DFT results

Calculations on monoclinic KNpI₆ (potassium neptunium iodide) (C2/m) with r²SCAN+rVV10 yield a heat of formation of -1.03 eV atom⁻¹.
With r2SCAN, we obtain for tetragonal ScNi₅Sb (scandium nickel antimonide) (P4/mmm) a total DOS at the Fermi energy calculated with SOC of 0.18 per eV per atom.
Calculations on tetragonal SrZn₂Bi₂ intermetallic (I4/mmm) with r²SCAN+rVV10 yield a mean imaginary part of the interband dielectric function from 800 to 2500 nm of 12.
Calculations on orthorhombic Y₂BiFeO₇ (yttrium bismuth iron oxide) (Imma) with HSE06 yield a theoretical Eg (direct) of 2.35 eV and a theoretical band-gap energy (incl. SOC) of 1.96 eV.
Calculations on C17H11NO (P-1) with r²SCAN+rVV10 yield a n(C 2p) per atom summed over filled states of 2.7, an occupied C 2p band centre relative to the VBM of -5.19 eV, a n(H 1s) per atom summed over filled states of 0.7, an occupied H 1s band centre relative to the VBM of -6.32 eV, a n(O 2p) per atom summed over filled states of 3.9 and an occupied O 2p band centre relative to the VBM of -6.05 eV.
With r2SCAN, we obtain for monoclinic SrCuSi₂ (strontium copper silicide) (P2₁/m) a stiffness matrix element C46 of 2.3 GPa.
Calculations on hexagonal TiVInC (titanium vanadium indium carbide) (P6₃mc) with r2SCAN yield a net magnetic moment μ of 0.00 μB/atom.
Calculations on triclinic C₄H₅N₃I₂ (P-1) with r²SCAN+rVV10 yield a heat of formation of 0.11 eV atom⁻¹.
With r²SCAN+rVV10, we obtain for monoclinic Bi₄SeTe₅ (C2/m) a volume-normalised absorption cross-section of a small spherical particle in water over 400–700 nm of 9.1 μm²/μm³ and a volume-normalised absorption cross-section of a small spherical particle in water over 700–1350 nm of 2.4 μm²/μm³.
Calculations on monoclinic W₃Mo₈ intermetallic (C2/m) with r2SCAN yield a stiffness matrix element C44 of 117 GPa, a stiffness matrix element C55 of 136 GPa, a stiffness matrix element C66 of 117 GPa, a stiffness matrix element C15 of -23.8 GPa, a stiffness matrix element C25 of -0.6 GPa and a stiffness matrix element C35 of 24.4 GPa.
With r2SCAN, we obtain for triclinic C₁₁H₁₄N₂OS (P-1) a band gap Eg neglecting spin-orbit coupling (r2SCAN) of 3.41 eV.
Calculations on tetragonal BrINp₂O₂ (P4mm) with r²SCAN+rVV10 yield a heat of formation of -2.82 eV atom⁻¹.